Computed values

the reaction SiH2I2* → SiHI2* + H* on Ni-terminated δ-Ni2Si(100) (axes b < a < c)
functional: r2SCAN+rVV10//rev-vdW-DF2
remark: the same calculation in rev-vdW-DF2 missed its lab check; an adsorbate has partly split; it probably has a faster way to split
activation barrier from the adsorbed reactant: 0.10 eV

splitting of surface-bound HI into adsorbed hydrogen and iodine atoms on Mo(321)
functional: r2SCAN+rVV10//rev-vdW-DF2
remark: the same calculation in rev-vdW-DF2 missed its lab check; the saddle is mainly another motion than the bond's breaking
activation barrier from the adsorbed reactant: 0.11 eV
energy of the transition state relative to the gas-phase reactant: -0.96 eV

the reaction CH3CCH* → CH3CC* + H* on Al-terminated γ-TiAl(110)
functional: RPBE//rev-vdW-DF2
activation barrier from the adsorbed reactant: 0.55 eV
energy of the transition state relative to the gas-phase reactant: -0.96 eV

elementary step Al(CH3)3* + * → Al(CH3)2* + CH3* on Cu(111)
functional: optB88-vdW//rev-vdW-DF2
remark: the same calculation in rev-vdW-DF2 missed its lab check; only an estimate, as no saddle converged
activation barrier from the adsorbed reactant: 0.30 eV
energy of the transition state relative to the gas-phase reactant: -0.56 eV

decomposition of chemisorbed or physisorbed SiClF3 to surface-bound SiF3 and Cl on Ni/Si-terminated NiSi(111)
functional: r2SCAN+rVV10//rev-vdW-DF2
remark: the same calculation in rev-vdW-DF2 missed its lab check
activation barrier from the adsorbed reactant: 0.54 eV
energy of the transition state relative to the gas-phase reactant: 0.22 eV

decomposition of surface-bound CH2OH to surface-bound HCHO and hydrogen adatom on Ir(111)
functional: optB88-vdW//rev-vdW-DF2
remark: the same calculation in rev-vdW-DF2 missed its lab check
activation barrier from the adsorbed reactant: 0.73 eV

the reaction Mo(NH2)Cl2* → Mo(HCl)(NH)Cl* on Mo/N-terminated β-Mo2N(001)
functional: optB88-vdW//rev-vdW-DF2
remark: the same calculation in rev-vdW-DF2 missed its lab check; only an estimate, as no saddle converged
activation barrier from the adsorbed reactant: 2.28 eV

dissociation step *cyclo[CH(SiCl2)CHCHCHCH] → *C5H5 + *SiCl2 on TiSi(210) (Si-terminated, axes b < c < a)
functional: r2SCAN+rVV10//rev-vdW-DF2
remark: the same calculation in rev-vdW-DF2 missed its lab check; the saddle has no imaginary mode on a rigid slab; the saddle is mainly another motion than the bond's breaking
activation barrier from the adsorbed reactant: 0.40 eV

reaction Ti(N(CH3)2)2(Cp)* → Ti(N(CH3)2)(Cp)* + N(CH3)2* on Al-terminated Al3Ti(110)
functional: r2SCAN+rVV10//rev-vdW-DF2
remark: the same calculation in rev-vdW-DF2 missed its lab check; may include the slab's own magnetism
activation barrier from the adsorbed reactant: 0.53 eV

CH2CH(ads) → CH2(ads) + CH(ads) on NbSi2(10-12) with Si termination
functional: r2SCAN+rVV10//rev-vdW-DF2
remark: the same calculation in rev-vdW-DF2 missed its lab check; the barrier may be far too high, as the path may not begin at the reactant's lowest pose
activation barrier from the adsorbed reactant: 0.93 eV

dissociation of Ta((CH3)3CN)(NH)* into Ta(NH)* and (CH3)3CN* on N-terminated ε-TaN(10-11)
functional: RPBE//rev-vdW-DF2
remark: the saddle has no imaginary mode on a rigid slab
activation barrier from the adsorbed reactant: 1.48 eV

scission of surface-bound RhH(PF3) into surface-bound RhH and PF3 on the Al/Rh termination of RhAl(110)
functional: optB88-vdW//rev-vdW-DF2
remark: the same calculation in rev-vdW-DF2 missed its lab check; the barrier may be too low, as DFT didn't follow the whole path; an earlier saddle may be higher
activation barrier from the adsorbed reactant: 0.97 eV

elementary step CH3OH* → CH2OH* + H* on EtCp-covered Ru(0001) (1.9 EtCp nm⁻²), in-plane cell area 1.59 nm²
functional: rev-vdW-DF2
remark: this method missed its lab check on clean surfaces' barriers
activation barrier from the adsorbed reactant: 0.72 eV
reverse activation barrier from the separately adsorbed products: 1.03 eV

decomposition of surface-bound CH3OH to surface-bound CH3O and hydrogen adatom on W(110)
functional: optB88-vdW//rev-vdW-DF2
remark: the same calculation in rev-vdW-DF2 missed its lab check
activation barrier from the adsorbed reactant: 0.37 eV
energy of the transition state relative to the gas-phase reactant: -0.56 eV

reaction Al(Me-amd)I* → AlI* + Me-amd* on Al-terminated θ-CuAl2(001), Me-amd: N,N'-dimethylacetamidinate
functional: RPBE//rev-vdW-DF2
activation barrier from the adsorbed reactant: 0.24 eV

the reaction Rh(cod)* → Rh* + cod* on Rh(111), cod: 1,5-cyclooctadiene
functional: rev-vdW-DF2
remark: this method missed its lab check; a much lower path may exist; DFT didn't follow the whole path
activation barrier from the adsorbed reactant: 1.46 eV

the reaction AlH(N(CH3)2)* → AlH* + N(CH3)2* on Al/Ni-terminated NiAl(110)
functional: RPBE//rev-vdW-DF2
activation barrier from the adsorbed reactant: 1.11 eV

the reaction cyclo[CCCHCHCHCH]* → cyclo[CCCCHCHCH]* + H* on Si-terminated tetragonal WSi2(112)
functional: rev-vdW-DF2
remark: this method missed its lab check; a much lower path may exist
activation barrier from the adsorbed reactant: 1.38 eV

splitting of molecularly adsorbed I2 into 2 I adatoms on the Si-terminated (112) facet of tetragonal-phase MoSi2
functional: RPBE//rev-vdW-DF2
remark: the saddle is mainly another motion than the bond's breaking
activation barrier from the adsorbed reactant: 0.11 eV
energy of the transition state relative to the gas-phase reactant: -0.68 eV

scission of surface-bound CH2CNC into surface-bound CH2C and CN on the Co/Si termination of CoSi(100)
functional: optB88-vdW//rev-vdW-DF2
remark: the same calculation in rev-vdW-DF2 missed its lab check
activation barrier from the adsorbed reactant: 1.03 eV

the reaction BHOCH(CH2N(CH3)2)(CH3)* → BOCH(CH2N(CH3)2)(CH3)* + H* on Ni(111)
functional: rev-vdW-DF2
remark: this method missed its lab check
activation barrier from the adsorbed reactant: 0.12 eV

Al(N(CH3)2)Br(ad) dissociation to AlBr(ad) + N(CH3)2(ad) over Al3Ta(110) with Al termination
functional: rev-vdW-DF2
remark: this method missed its lab check
activation barrier from the adsorbed reactant: 1.14 eV

reaction SiH3CH3* → SiH2CH3* + H* on Si-terminated ZrSi2(021) (axes c < a < b)
functional: rev-vdW-DF2
remark: this method missed its lab check; DFT didn't follow the whole path
activation barrier from the adsorbed reactant: 0.22 eV
energy of the transition state relative to the gas-phase reactant: -0.25 eV

the reaction CH3CC* → CH2CC* + H* on Si-terminated PtSi(011) (axes b < a < c)
functional: RPBE//rev-vdW-DF2
activation barrier from the adsorbed reactant: 1.41 eV

CHCCHCHCHC* decomposition to CHCCH* + CHCHC* on an Si-terminated IrSi(011) slab with axes labelled so that b < a < c
functional: RPBE//rev-vdW-DF2
activation barrier from the adsorbed reactant: 1.55 eV

the reaction CH3C(CH3)CH3* → CH3C(CH2)CH3* + H* on Ru/Si-terminated CsCl-type RuSi(110)
functional: RPBE//rev-vdW-DF2
activation barrier from the adsorbed reactant: 0.47 eV

decomposition of chemisorbed or physisorbed (CH3)2NNH2 to surface-bound CH3N(CH3)NH and H on N/Ti-terminated TiN(100)
functional: RPBE//rev-vdW-DF2
activation barrier from the adsorbed reactant: 0.75 eV
energy of the transition state relative to the gas-phase reactant: 0.73 eV

RuCl(CO)2(ads) → RuCl(CO)(ads) + CO(ads) on RuAl(100) with Al termination
functional: optB88-vdW//rev-vdW-DF2
remark: the same calculation in rev-vdW-DF2 missed its lab check
activation barrier from the adsorbed reactant: 1.56 eV

the reaction AlH(CH3)Cl* → AlHCl* + CH3* on Al/Ir-terminated IrAl(110)
functional: RPBE//rev-vdW-DF2
remark: a bond is so stretched that an adsorbate may be little more than its pieces
activation barrier from the adsorbed reactant: 0.90 eV

elementary step BHN(C(CH3)(NCH(CH3)2))(CH(CH3)2)* → BN(C(CH3)(NCH(CH3)2))(CH(CH3)2)* + H* over Co(0001)
functional: RPBE//rev-vdW-DF2
activation barrier from the adsorbed reactant: 1.13 eV

loss of one H atom from adsorbed SiH2F to the surface, forming SiHF* and H*, on Si-terminated Mo5Si3(110)
functional: RPBE//rev-vdW-DF2
remark: the barrier may be too low, as DFT didn't follow the whole path
activation barrier from the adsorbed reactant: 0.59 eV

decomposition of chemisorbed or physisorbed CH3CHO to surface-bound CH3CO and H on Co/Si-terminated CoSi2(110)
functional: rev-vdW-DF2
remark: this method missed its lab check
activation barrier from the adsorbed reactant: 0.76 eV
energy of the transition state relative to the gas-phase reactant: -0.97 eV